YThPd2 (space group Pmc21) by DFT-r2SCAN → density 9.48 g/cm³, energy above competing phases -8 meV/atom, cohesive energy 5.42 eV/atom, states at Fermi level 0.91 per eV per atom
NpO2F2 (space group R-3m) by r2SCAN+rVV10 → density 6.74 g/cm³, energy above competing phases 11 meV/atom, cohesive energy 5.72 eV/atom; vs expt.: density = 6.4 g/cm³ (hexagonal)
In4Sb3P (space group Pmm2) by r2SCAN+rVV10 → density 5.52 g/cm³, energy above competing phases 25 meV/atom, cohesive energy 3.03 eV/atom
Na2Ca3Al2F14 (space group I213) by r2SCAN+rVV10 → density 3.09 g/cm³, energy above competing phases 1 meV/atom, cohesive energy 5.29 eV/atom; vs expt.: density = 2.974 g/cm³ (verneite, from unit cell and empirical formula of natural sample, X-ray density)